Simulation summary

With DFT (r2SCAN), we obtain for Cu3ZrO5 (P2/c) a net magnetic moment μ of 0.00 Bohr magnetons per atom.